Simulation summary

Crystal, System, Functional, Remark, Single-point removal energy of neutral Si with no geometry optimization [eV]
"Si(111), with one CH3 on each top Si atom", "recoil ejection of Si from the surface, kick along the outward normal to the Si atom, which has 4 Si-Si bonds to the surface and lies 3.09 Å below the highest atom, 1.15 nm² cell at 0 K", PBEsol on r2SCAN geometries, the same calculation in r2SCAN missed its lab check on differences between elements' cohesive energies, 9.19